{"formula": "hafnium oxide (HfO2)", "sg": "Pca21", "case": "defect pair of an Y atom occupying a Hf lattice site and an O-site vacancy, charge +2, spin 1/2, on the O site with 3 Hf at a mean 2.10 Å, about C1 symmetry, nucleus: Hf with 7 O at 2.05 to 2.21 Å, 2.13 Å from the atom with the most spin", "xc": "HSE06", "remark": "the electron may be partly the host's own", "net unpaired spin inside the atomic Voronoi polyhedron [electrons]": -0.020, "spin-up minus spin-down s occupation in the atom's PAW sphere [electrons]": -0.001, "atomic p spin population ρp (PAW sphere) [electrons]": -0.001, "integrated d spin density inside the atomic PAW sphere [electrons]": -0.020}
{"formula": "cadmium telluride (CdTe)", "sg": "F-43m", "case": "[221] tensile deformation with full transverse and shear relaxation", "xc": "r²SCAN", "ρv² of the slowest elastic wave at 17.5% elongation [GPa]": 1.0}
{"formula": "C substituting for Si at the coincidence NiSi2–α-quartz interface (Si-terminated NiSi2(111), O-terminated SiO2(0001))", "case": "areal solute density 1/0.88 nm⁻², commensurate 7:4 surface cells, θ = 19.1°, ε(SiO2) = 2.4%, 2.4%", "xc": "RPBE", "remark": "the same calculation in r2SCAN missed its lab check; an idealized interface, with no sites tried inside the SiO2; the partner has distorted; may depend strongly on the coverage; the conductor would break within itself first; the bare oxygen-rich face may have a lower form", "Rice-Wang strengthening energy per solute atom (positive = strengthening, negative = embrittling), solute remaining on the NiSi2 surface [eV]": -0.46}
{"formula": "Ir(100) + 3.4 S/nm² (adsorbed on the bare surface)", "case": "removal of one surface atom as Ir(g), 1.18 nm² surface cell", "xc": "r²SCAN+rVV10", "remark": "not checked against measurements; an upper bound", "E_rem, lowest value among the sites found, any ligands sourced from the surface [eV]": 8.29}
{"formula": "β-Si3N4(0001) functionalized with 6.0 F/nm² and 6.0 NH/nm²", "case": "recoil ejection of NH from the surface, kick 25° from the outward normal at a random open azimuth to the group NH as a whole, which has 2 N-Si bonds to the surface and whose N lies 1.32 Å below the highest atom, 1.50 nm² cell at 0 K, one trajectory after a recoil of 11.47 eV", "xc": "r²SCAN molecular dynamics", "normal component of the NH kinetic energy after 5.43 fs [eV]": 6.82, "normal component of the NH kinetic energy after 11.43 fs [eV]": 3.30, "normal component of the NH kinetic energy after 20.79 fs [eV]": 1.55, "normal component of the NH kinetic energy after 32.24 fs [eV]": 1.51, "normal component of the NH kinetic energy after 42.5 fs [eV]": 1.74, "normal component of the NH kinetic energy after 53.44 fs [eV]": 1.79}
{"formula": "an extra Sn atom in amorphous ZrO2", "case": "charge +4, mean over cells", "xc": "r²SCAN", "remark": "a learned potential made the glass; a saddle is unconfirmed", "Bader charge of Sn at the migration saddle point [e]": 2.50, "M_tot (migration transition state) [Bohr magnetons]": 0.0, "nearest-neighbour distance of Sn at the migration saddle point [angstrom]": 1.95, "strain energy of the amorphous host at the migration saddle point [eV]": 9.80}
{"formula": "activated complex for chlorine diffusion into the (110) face of NiAl terminated by aluminum and nickel", "case": "chlorine at 1.4 atoms/nm², between the lowest-energy surface site and the lowest-energy site 2.15–4.3 Å deep", "xc": "rev-vdW-DF2", "remark": "the saddle leads to a state with a displaced host atom", "height of Cl relative to the top atomic plane of the clean surface [angstrom]": -2.42, "shortest d(Cl–Ni) [angstrom]": 2.16, "shortest d(Cl–Al) [angstrom]": 2.26, "Bader charge of the chlorine atom [e]": -0.94}
{"formula": "aqueous conversion of [La(SO4)2(H2O)7]⁻ (capped square antiprismatic, singlet, ligand bound by 2 sulfuryl O) to [La(SO4)2(H2O)6]⁻ (capped square antiprismatic, singlet, ligand bound by 3 sulfuryl O)", "case": "balanced by liquid water; ligand, in any protonation state: sulfate", "xc": "LC-ωPBE-D3(BJ)/SMD//B3LYP-D4 with no outer waters", "remark": "not checked against measurements", "ΔG° at 25 °C [kJ mol⁻¹]": -8.8}
{"formula": "amorphous SiO2 with 4.1 OH groups/nm²", "case": "Si atom (in I2Si; bonded to 2 I, and to 2 O of the surface) of the adsorbed product of the step O-H* + O-SiI3* → (O)2SiI2* + HI (earlier: SiI4 binds at O-H and loses I as HI), at a coverage of 0.69/nm²", "xc": "r²SCAN+rVV10", "remark": "one small patch, and a learned potential made the glass; the surface is metastable, as it has a lower form; the product may have lower forms", "distance from Si to its nearest bonded I neighbour [angstrom]": 2.42, "longest Si–I bond length [angstrom]": 2.43, "distance from Si to the nearest surface O atom [angstrom]": 1.63, "Si-O bond length to surface (max) [angstrom]": 1.65, "height above the topmost non-hydrogen atom of the adsorbate-free surface [angstrom]": 0.6}
{"formula": "In-Ga-Zn oxide (amorphous, 5:1:6 metal atomic ratio)", "case": "O atom (neighbours Zn at 1.98 Å (which has 5 O), Zn at 2.03 Å (4 O), In at 2.18 Å (6 O), In at 2.25 Å (6 O)), quenched sample no. 7, free of defects, convolved with a 1 eV broadening function, energies calibrated on the observed peak of ZnO", "xc": "r²SCAN with a full core hole", "remark": "not checked against measurements; a learned potential made the glass", "σ_peak (O K-edge absorption, 1st of 3 peaks) [Mb]": 1.17, "peak absorption cross section at the oxygen K edge (2nd peak out of 3) [Mb]": 0.88, "O K-edge absorption cross section at the 3rd of 3 peaks [Mb]": 0.47}
{"formula": "baddeleyite (zirconia)", "case": "defect pair of a N atom occupying an O lattice site and a Si atom occupying a Zr lattice site, charge state -1, 4-fold coordinated O site, C1 symmetry", "xc": "RPBE at r²SCAN's lattice", "average distance between the defect Si atom and 3 neighboring O atoms [angstrom]": 1.687, "N–Si bond length at the defect [angstrom]": 1.768}
{"formula": "V_N–Cl complex near the SiO2/polar GaN interface", "case": "1.3 Å deep in GaN, interface 1, Ga-face (0001) GaN/SiO2", "xc": "HSE06", "remark": "one site in one model; the defect moves or rebonds away from this site; includes a wider rearrangement of the stack; a lower state of another sort isn't counted; its rebonding leaves an atom further out short of a bond; not checked against measurements", "passivation energy referenced to molecular Cl2 (negative = exothermic, EF at mid-gap of GaN) [eV]": -0.82, "energy of passivation by HCl with release of 1/2 H2 (exothermic if negative), Fermi level at mid-gap of GaN [eV]": 0.16}